Computed values

compound & space group & system & method & ε⊥ (normal to the (0001) plane) [%] \\
\hline
rhombohedral Ir3Au & R-3m, No. 166 & -1% (0001) biaxial strain & DFT-r2SCAN & 0.773 \\
trigonal HfMoSi2C4 & P3m1, No. 156 & -2% (0001) biaxial strain & DFT-r2SCAN & 1.122 \\
rhombohedral Ca2LaTaO6 & R-3, No. 148 & +0.8% (0001) biaxial strain & DFT-r2SCAN & -0.575 \\
Hf2N2Se & P63/mmc & +0.75% biaxial strain in the (0001) plane & DFT-HSE06 & -0.514 \\
rhombohedral BaSrF2 & R-3m, No. 166 & +1.5% (0001) biaxial strain & DFT-r2SCAN & -1.060 \\
VTe2 & P-6m2 & +1% biaxial strain in the (0001) plane & r2SCAN+rVV10 & -0.713 \\
rhombohedral lanthanum dibromide & R3m, No. 160 & -1.2% (0001) biaxial strain & r2SCAN+D3(BJ) & 0.849 \\
GeSi2 & P-3m1 & +0.5% biaxial strain in the (0001) plane & DFT-r2SCAN & -0.174 \\
rhombohedral Sn2ZrSe6 & R-3, No. 148 & -2.4% (0001) biaxial strain & r2SCAN+D3(BJ) & 1.682 \\
trigonal PbCdSnS3 & P3m1, No. 156 & -0.75% (0001) biaxial strain & DFT-HSE06 & 0.758 \\
trigonal TiMoSSe3 & P3m1, No. 156 & -0.8% (0001) biaxial strain & r2SCAN+D3(BJ) & 0.362 \\
rhombohedral perovskite potassium niobate & - & -1% (0001) biaxial strain & DFT-r2SCAN & 0.577 \\
rhombohedral GaAl3BAs5 & R3m, No. 160 & -2.25% (0001) biaxial strain & DFT-HSE06 & 1.042 \\
CuPt-type InAlP2 & - & -1% (0001) biaxial strain & DFT-r2SCAN & 0.546 \\
trigonal InGaAlP3 & P3m1, No. 156 & +1% (0001) biaxial strain & DFT-r2SCAN & -0.485 \\
α-Al4SiC4 & - & +0.75% (0001) biaxial strain & DFT-HSE06 & -0.203 \\
Pt2S3Te & P3m1 & +1.5% biaxial strain in the (0001) plane & r2SCAN+D3(BJ) & -3.412 \\
MAX-phase Ta2GaC & - & -1.2% (0001) biaxial strain & DFT-r2SCAN & 1.183 \\
rhombohedral Ge4C & R3m, No. 160 & +2% (0001) biaxial strain & DFT-r2SCAN & -0.656 \\
2H-tungsten disulfide & - & +1% (0001) biaxial strain & r2SCAN+D3(BJ) & -0.356 \\
rhombohedral Mg7S2Se3Te2 & R3m, No. 160 & -1% (0001) biaxial strain & DFT-PBEsol & 0.808 \\
trigonal MgCd3S3Se & P3m1, No. 156 & -2.4% (0001) biaxial strain & DFT-r2SCAN & 2.185 \\